First-principles data

According to r2SCAN+rVV10 and r2SCAN, Mg(NO3)2·2H2O (P21/c) has a strongest infrared line of 1378 cm-1, a strongest infrared line's intensity of 2012 km/mol, a total infrared intensity of 8997 km/mol and a highest polar longitudinal frequency of 3693 cm-1.

At the r2SCAN+U and HSE06 level, FMoO4P (#12) shows a strongest infrared line of 959 cm-1, a strongest infrared line's intensity of 2896 km/mol, a total infrared intensity of 8624 km/mol and a highest polar longitudinal frequency of 1238 cm-1.

According to r2SCAN+rVV10 and r2SCAN, Cs4In2S5 (#2) has a strongest infrared line of 260 cm-1, a strongest infrared line's intensity of 404 km/mol, a total infrared intensity of 2377 km/mol and a highest polar longitudinal frequency of 360 cm-1.

According to r²SCAN, orthorhombic O3SrZr (#62) has a strongest infrared line of 209 cm-1, a strongest infrared line's intensity of 833 km/mol, a total infrared intensity of 6409 km/mol and a highest polar longitudinal frequency of 708 cm-1.

At the r2SCAN+rVV10 and r2SCAN level, N2Sr6Te3 (#167) shows a strongest infrared line of 369 cm-1, a strongest infrared line's intensity of 2710 km/mol, a total infrared intensity of 6713 km/mol and a highest polar longitudinal frequency of 463 cm-1.

According to r2SCAN+rVV10 and r2SCAN, hexagonal antiperovskite Ba3BiN has a strongest infrared line of 329 cm-1, a strongest infrared line's intensity of 2606 km/mol, a total infrared intensity of 5072 km/mol and a highest polar longitudinal frequency of 386 cm-1.

According to r²SCAN, CaO4U (#166) has a strongest infrared line of 299 cm-1, a strongest infrared line's intensity of 3509 km/mol, a total infrared intensity of 6186 km/mol and a highest polar longitudinal frequency of 757 cm-1.

At the r²SCAN level, HfO7Si2Sr (#5) shows a strongest infrared line of 939 cm-1, a strongest infrared line's intensity of 2235 km/mol, a total infrared intensity of 9903 km/mol and a highest polar longitudinal frequency of 1088 cm-1.

At the r2SCAN and HSE06 level, CaN (#12) shows a strongest infrared line of 344 cm-1, a strongest infrared line's intensity of 514 km/mol, a total infrared intensity of 1393 km/mol and a highest polar longitudinal frequency of 523 cm-1.

At the r2SCAN and HSE06 level, AsCrS (#198) shows a strongest infrared line of 312 cm-1, a strongest infrared line's intensity of 150 km/mol, a total infrared intensity of 275 km/mol and a highest polar longitudinal frequency of 359 cm-1.

At the r²SCAN level, Ba2SiO4 (Pnma) shows a strongest infrared line of 836 cm-1, a strongest infrared line's intensity of 759 km/mol, a total infrared intensity of 4300 km/mol and a highest polar longitudinal frequency of 957 cm-1.

At the r²SCAN level, As2InO8Y (#119) shows a strongest infrared line of 776 cm-1, a strongest infrared line's intensity of 2981 km/mol, a total infrared intensity of 7841 km/mol and a highest polar longitudinal frequency of 940 cm-1.

At the r2SCAN+rVV10 and r2SCAN level, Ba(PF6)2 (P-4m2) shows a strongest infrared line of 802 cm-1, a strongest infrared line's intensity of 2109 km/mol, a total infrared intensity of 4280 km/mol and a highest polar longitudinal frequency of 952 cm-1.

At the r2SCAN+U and HSE06 level, MnO7P2 (#2) shows a strongest infrared line of 1006 cm-1, a strongest infrared line's intensity of 3095 km/mol, a total infrared intensity of 13715 km/mol and a highest polar longitudinal frequency of 1238 cm-1.

At the r²SCAN level, O3SnSr (#167) shows a strongest infrared line of 319 cm-1, a strongest infrared line's intensity of 1023 km/mol, a total infrared intensity of 3684 km/mol and a highest polar longitudinal frequency of 745 cm-1.

According to r²SCAN, Al3Ca3O14SbSi2 (#150) has a strongest infrared line of 912 cm-1, a strongest infrared line's intensity of 2031 km/mol, a total infrared intensity of 15414 km/mol and a highest polar longitudinal frequency of 1053 cm-1.

According to r2SCAN and HSE06, CrS3Th (#62) has a strongest infrared line of 210 cm-1, a strongest infrared line's intensity of 411 km/mol, a total infrared intensity of 2368 km/mol and a highest polar longitudinal frequency of 372 cm-1.

At the r²SCAN level, KLiO5Si2 (#4) shows a strongest infrared line of 956 cm-1, a strongest infrared line's intensity of 836 km/mol, a total infrared intensity of 5355 km/mol and a highest polar longitudinal frequency of 1170 cm-1.

According to r²SCAN, Ag2BiLaO2S2 (#99) has a strongest infrared line of 269 cm-1, a strongest infrared line's intensity of 2537 km/mol, a total infrared intensity of 6753 km/mol and a highest polar longitudinal frequency of 516 cm-1.

At the r²SCAN level, STeZn2 (#8) shows a strongest infrared line of 245 cm-1, a strongest infrared line's intensity of 231 km/mol, a total infrared intensity of 966 km/mol and a highest polar longitudinal frequency of 321 cm-1.

At the r²SCAN level, RuSbAs (Pmn21) shows a strongest infrared line of 197 cm-1, a strongest infrared line's intensity of 635 km/mol, a total infrared intensity of 1725 km/mol and a highest polar longitudinal frequency of 298 cm-1.

At the PBEsol+U level, Cr2MgO4 (#227) shows a strongest infrared line of 474 cm-1, a strongest infrared line's intensity of 2980 km/mol, a total infrared intensity of 4495 km/mol and a highest polar longitudinal frequency of 711 cm-1.

At the r2SCAN+rVV10 and r2SCAN level, AuI4Li (#14) shows a strongest infrared line of 228 cm-1, a strongest infrared line's intensity of 254 km/mol, a total infrared intensity of 895 km/mol and a highest polar longitudinal frequency of 249 cm-1.

According to r²SCAN, CsF4OV (#62) has a strongest infrared line of 625 cm-1, a strongest infrared line's intensity of 678 km/mol, a total infrared intensity of 2137 km/mol and a highest polar longitudinal frequency of 1086 cm-1.

At the r²SCAN level, BNa2O3Rb (#59) shows a strongest infrared line of 1148 cm-1, a strongest infrared line's intensity of 1060 km/mol, a total infrared intensity of 3014 km/mol and a highest polar longitudinal frequency of 1328 cm-1.

At the r²SCAN level, tetragonal CdP2 shows a strongest infrared line of 180 cm-1, a strongest infrared line's intensity of 79.5 km/mol, a total infrared intensity of 311 km/mol and a highest polar longitudinal frequency of 468 cm-1.

According to r2SCAN+rVV10 and r2SCAN, AsBiS3 (#62) has a strongest infrared line of 85 cm-1, a strongest infrared line's intensity of 1549 km/mol, a total infrared intensity of 4189 km/mol and a highest polar longitudinal frequency of 339 cm-1.

At the r2SCAN+U+rVV10 and HSE06 level, rhombohedral CrI3 shows a strongest infrared line of 219 cm-1, a strongest infrared line's intensity of 262 km/mol, a total infrared intensity of 290 km/mol and a highest polar longitudinal frequency of 256 cm-1.

At the r2SCAN+rVV10 and r2SCAN level, PtGeSe4 (C2/m) shows a strongest infrared line of 160 cm-1, a strongest infrared line's intensity of 282 km/mol, a total infrared intensity of 1042 km/mol and a highest polar longitudinal frequency of 257 cm-1.

At the r2SCAN+rVV10 and r2SCAN level, cubic perovskite Br3CdCs (#221) shows a strongest infrared line of 163 cm-1, a strongest infrared line's intensity of 323 km/mol, a total infrared intensity of 534 km/mol and a highest polar longitudinal frequency of 192 cm-1.

According to r²SCAN, Mg2Pd3O8 (C2/m) has a strongest infrared line of 555 cm-1, a strongest infrared line's intensity of 1713 km/mol, a total infrared intensity of 7669 km/mol and a highest polar longitudinal frequency of 710 cm-1.

According to r2SCAN+rVV10 and r2SCAN, Cd2Sn2SbP3 (C2) has a strongest infrared line of 298 cm-1, a strongest infrared line's intensity of 452 km/mol, a total infrared intensity of 2482 km/mol and a highest polar longitudinal frequency of 344 cm-1.